Simulation summary

## 3L WSe2 (AbA CaC AbA), site order bottom to top, uppercase = anion, symmetric double-gate doping, Tel = 300 K, fixed ions
rev-vdW-DF2 with spin-orbit coupling results
remark: not checked against measurements; rough if the carriers fill a light pocket
Fermi level minus the valence band maximum with 3×10¹³ holes per cm²: -65 meV
Fermi level minus the valence band maximum with 1×10¹³ holes per cm²: -15 meV
Fermi level minus the valence band maximum with 0.3×10¹³ holes per cm²: 25 meV
Fermi level minus the conduction band minimum with 0.3×10¹³ electrons per cm²: -43 meV
Fermi level minus the conduction band minimum with 1×10¹³ electrons per cm²: -6 meV
Fermi level minus the conduction band minimum with 3×10¹³ electrons per cm²: 39 meV

## bilayer van der Waals heterostructure of WS2 on MoS2 with parallel alignment and AbA CaC stacking order, stacking listed bottom to top, anions in uppercase, strained to a common in-plane lattice constant, symmetric dual-gate doping, electronic temperature 300 K, fixed atomic positions
DFT-LDA results
remark: not checked against measurements; rough if the carriers fill a light pocket
Fermi level minus the valence band maximum with 3×10¹³ holes per cm²: -75 meV
Fermi level minus the valence band maximum with 1×10¹³ holes per cm²: -12 meV
Fermi level minus the valence band maximum with 0.3×10¹³ holes per cm²: 29 meV
Fermi level minus the conduction band minimum with 0.3×10¹³ electrons per cm²: -77 meV
Fermi level minus the conduction band minimum with 1×10¹³ electrons per cm²: -44 meV
Fermi level minus the conduction band minimum with 3×10¹³ electrons per cm²: -10 meV

## 3-layer MoS2 slab with the stacking sequence AbA BcB AbA, site order bottom to top, uppercase = anion, symmetric double-gate doping, Tel = 300 K, fixed ions
rev-vdW-DF2 with spin-orbit coupling results
remark: not checked against measurements; rough if the carriers fill a light pocket
Fermi level minus the valence band maximum with 3×10¹³ holes per cm²: -83 meV
Fermi level minus the valence band maximum with 1×10¹³ holes per cm²: -16 meV
Fermi level minus the valence band maximum with 0.3×10¹³ holes per cm²: 26 meV
Fermi level minus the conduction band minimum with 0.3×10¹³ electrons per cm²: -60 meV
Fermi level minus the conduction band minimum with 1×10¹³ electrons per cm²: -26 meV
Fermi level minus the conduction band minimum with 3×10¹³ electrons per cm²: 8 meV

## a 4-layer stack of WS2 in AbA BcB CaC AbA stacking, sites lettered from the bottom, anions in capitals, doped by two symmetric gates, carriers at 300 K, atoms held fixed
rev-vdW-DF2 results
remark: not checked against measurements; rough if the carriers fill a light pocket
Fermi level minus the valence band maximum with 3×10¹³ holes per cm²: -93 meV
Fermi level minus the valence band maximum with 1×10¹³ holes per cm²: -23 meV
Fermi level minus the valence band maximum with 0.3×10¹³ holes per cm²: 20 meV
Fermi level minus the conduction band minimum with 0.3×10¹³ electrons per cm²: -77 meV
Fermi level minus the conduction band minimum with 1×10¹³ electrons per cm²: -44 meV
Fermi level minus the conduction band minimum with 3×10¹³ electrons per cm²: -11 meV